1. o-HfO$_{2}$ (space group No. 29), H-Y pair (H$_{i}$–Y$_{Hf}$): HSE (remark: the host may rearrange around Y_Hf(+1)) binding energy E$_{b}$ for Fermi level at the host's own trapped hole's level (energy cost of separating the pair) -0.02 eV